Calculated properties

Crystal & Case & Method & Remark & Result \\
\hline
cyclic CH$_2$CH$_2$CH$_2$CH$_2$CHCH adsorbed on the Mo(321) surface & - & RPBE//rev-vdW-DF2 & the same calculation in rev-vdW-DF2 missed its lab check & adsorption energy, with more negative values meaning stronger binding -0.64 eV; formation energy with CH$_4$(g) and H$_2$(g) as reference states 5.38 eV \\
HF adsorbed on amorphous SiO2 with 2.1 OSiMe3 and 2.1 OH per nm² & coverage 0.69 per nm², intact & r2SCAN+rVV10 & not checked against measurements; distant slab atoms move, so it may depend on the cell's size; one small patch, and a learned potential made the glass; the surface is metastable, as it has a lower form & E$_{ad}$ (negative values indicate attraction to the surface) -0.58 eV \\
AlMe3 adsorbed on InP(100)-(2×2), ending in P dimers with one H each & associative (non-dissociative) adsorption at 0.72 nm⁻² & rev-vdW-DF2//r2SCAN+rVV10 & not checked against measurements; counts from the monomer, though the vapour can be largely dimers; at best metastable, as a reacted form is lower in r2SCAN+rVV10 & E$_{ad}$ (negative values indicate attraction to the surface) -0.97 eV \\
BF$_3$ adsorbed on the W(110) surface & - & r2SCAN+rVV10//rev-vdW-DF2 & the same calculation in rev-vdW-DF2 missed its lab check & adsorption energy, with more negative values meaning stronger binding -0.93 eV; ΔE$_f$ (vs. HF(g), BH$_3$(g), H$_2$(g)) -5.23 eV \\
SiMe4 adsorbed on Si0.5Ge0.5(100)-(2×1), with one H on each dimer atom & coverage 0.82 per nm², intact & RPBE-D3//r2SCAN+rVV10 & not checked against measurements; one random arrangement of the alloy & E$_{ad}$ (negative values indicate attraction to the surface) -0.32 eV \\
AlMe2Cl adsorbed on bare Si(100), with buckled dimers (p(2×2)) & associative (non-dissociative) adsorption at 0.85 nm⁻² & r2SCAN+rVV10 & this method missed its lab check; partly dissociated, with a bond stretched by over 18%; counts from the monomer, though the vapour can be largely dimers; at best metastable, as a reacted form is lower in r2SCAN+rVV10 & E$_{ad}$ (negative values indicate attraction to the surface) -1.98 eV \\
Ir(acac)(CO)2 adsorbed on Ir(111) precovered with 7.4 O per nm² & 1.61 nm² cell, acac: acetylacetonate & RPBE//rev-vdW-DF2 & the same calculation in rev-vdW-DF2 missed its lab check on clean surfaces & adsorption energy, with more negative values meaning stronger binding 0.80 eV; change in E$_{ads}$ with respect to the pristine surface (positive = less strongly bound) 1.77 eV \\
CH$_3$CHCHN(CH$_3$)CH$_3$ adsorbate on the Ni/Si-terminated NiSi(111) facet & - & optB88-vdW//rev-vdW-DF2 & the same calculation in rev-vdW-DF2 missed its lab check & adsorption energy, with more negative values meaning stronger binding -2.05 eV; ΔE$_f$ (vs. CH$_4$(g), NH$_3$(g), H$_2$(g)) 2.91 eV \\
SiCl$_2$F$_2$ on CsCl-type RuSi(110) terminated by both Ru and Si & - & rev-vdW-DF2 & this method missed its lab check & adsorption energy, with more negative values meaning stronger binding -0.33 eV; formation energy relative to HF(g), SiH$_4$(g), HCl(g) and H$_2$(g) -4.47 eV \\
CH$_2$CHOH adsorbed on the Ru(0001) surface & - & optB88-vdW//rev-vdW-DF2 & the same calculation in rev-vdW-DF2 missed its lab check & adsorption energy, with more negative values meaning stronger binding -1.41 eV; ΔE$_f$ (vs. CH$_4$(g), H$_2$O(g), H$_2$(g)) 1.50 eV \\
SiMe(OMe)3 adsorbed on bare Cu(111) & coverage 1.14 per nm², intact & r2SCAN+rVV10 & this method missed its lab check & E$_{ad}$ (negative values indicate attraction to the surface) -1.02 eV \\
SiI3CH3 adsorbed on Si-terminated ZrSi2(021) (axes c < a < b) & - & r2SCAN+rVV10//rev-vdW-DF2 & the same calculation in rev-vdW-DF2 missed its lab check & adsorption energy, with more negative values meaning stronger binding -0.74 eV; formation energy relative to CH$_4$(g), SiH$_4$(g), HI(g) and H$_2$(g) -2.78 eV \\